Calculated properties

Crystal & Case & Theory & Remark & net growth per cycle (GPC) of Ru at 100 °C [atoms/nm²] & net growth per cycle (GPC) of Si at 100 °C [atoms/nm²] \\
\hline
thermal ALD of RuSi on Ru/Si-terminated CsCl-type RuSi(110) from Ru(acac)2(CO)2, then SiH2Cl2 & doses: 10 Pa for 2 s then 100 Pa for 10 s, with 5 s purges, acac: acetylacetonate & a mean-field microkinetic model on r2SCAN+rVV10//rev-vdW-DF2 (worse than guessing on published processes) & this model missed its lab check; the model has no sink for the precursor's carbon, so any that stays limits growth; some by-products' volatility is assumed; saturation is unsure, as dense layers rebuild the surface; no growth of RuSi, with solid SiO2 favoured; that may be false, as this functional puts deposition too far uphill & 0.00 & 0.0055 \\